DFT results

r2SCAN+rVV10 predicts that orthorhombic nickel boride (Ni3B2) in Immm (remark: doubtful: it includes the strain energy of another functional's geometry) has an E_f of -0.2 eV/atom. vdW-DF-cx gives rhombohedral ordered In0.6Ga0.4P in R-3m a DOS near EF (about ±0.2 eV) of 0.495 states/eV per atom.